Simulation summary

[rev-vdW-DF2//r2SCAN+rVV10] bare anatase TiO2(101), etch step CF3I(g) → CF3 (on 1 O and 1 Ti) + I (on 1 Ti) (CF3I breaking its C-I bond), 1.16 nm² cell (remark: not checked against measurements): barrier height ΔE‡ above the adsorbed pre-reaction complex = 2.06 eV, ETS (relative to separated reactants) = 1.60 eV, backward barrier = 2.69 eV, effective activation energy Ea,eff (greatest rise from any state to any later state) = 2.06 eV
[HSE06] beta-Si3N4 in P63/m, B on Si's site next to Ge on Si's site, charge 0, spin 1/2, about Cs symmetry, nucleus: Si with 4 N at 1.73 to 1.76 Å, 3.22 Å from the atom with the most spin, mean of 2 alike (remark: the isotropic part lacks core polarization): weakest principal silicon-29 hyperfine coupling = 3.36 MHz, ²⁹Si principal hyperfine coupling constant (intermediate in magnitude) = 4.98 MHz, ²⁹Si principal hyperfine coupling constant of largest magnitude = 5.12 MHz